Q: What does DFT (PBE) give for ZnSnO3 (#12) (remark: doubtful)?
A: The average high-frequency dielectric constant is 5.148.

Q: What does DFT (PBE) give for TiV2MoO10 (#99) (remark: doubtful)?
A: The average high-frequency dielectric constant is 5.185 and the static refractive index n(0) averaged over directions is 2.277.

Q: What does DFT (PBE) give for Y2Sc3Al3N8 (#25) (remark: doubtful)?
A: The average high-frequency dielectric constant is 9.043 and the static refractive index n(0) averaged over directions is 3.007.

Q: What does DFT (PBEsol) give for Os3RuP8 (C2/m) (remark: doubtful)?
A: The average high-frequency dielectric constant is 18.30 and the static refractive index n(0) averaged over directions is 4.278.

Q: What does DFT (PBEsol) give for K3NaTeSeO6 (#143)?
A: The average high-frequency dielectric constant is 2.908, the static refractive index n(0) averaged over directions is 1.705 and the n_e − n_o is -0.067.

Task: estimate the DFT (PBE) result for InGaAl2O6 (#8).
Answer: average high-frequency dielectric constant 3.678 and static refractive index n(0) averaged over directions 1.918

Q: What does DFT (PBEsol) give for GaIn3O6 (R3)?
A: The average high-frequency dielectric constant is 4.963 and the static refractive index n(0) averaged over directions is 2.228.

Task: estimate the DFT (PBEsol) result for Ba2HfPbO6 (P4/mmm).
Answer: average high-frequency dielectric constant 5.309

Task: estimate the PBE+D3(BJ) result for Mg4I5Br3 (#8).
Answer: average high-frequency dielectric constant 3.982 and static refractive index n(0) averaged over directions 1.996

Q: What does DFT (LDA) give for HfSi2N4 (#160)?
A: The average high-frequency dielectric constant is 7.121, the static refractive index n(0) averaged over directions is 2.669 and the n_e − n_o is 0.162.

Q: What does DFT (r2SCAN) give for sulvanite-type Cu3TaSe4?
A: The average high-frequency dielectric constant is 6.582, the static refractive index n(0) averaged over directions is 2.566 and the n_e − n_o is 0.000.

Q: What does DFT (PBEsol) give for Zn4Te3Se (#215) (remark: doubtful)?
A: The average high-frequency dielectric constant is 8.797.